Simulation summary

At the PBE level, a neutral In vacancy in YCdInO4 (space group R3m) (28-atom cell) shows a total spin magnetic moment of the cell of 3.001 μ_B and a largest local magnetic moment (spin contribution) of 0.404 μ_B. According to r2SCAN, a substitutional B impurity at the C site (B_C) in Ti2CSn MAX phase (space group P63/mmc) (doped with 12.5% boron, biaxially strained by +1.6% in the ordered crystal's own (0001) plane) has a DOS near EF (about ±0.4 eV) of 0.446 states/eV per atom.